Calculated properties

tetragonal Fe7Sn (#139) by GGA-PBEsol -> V/N 12.0 Å³/atom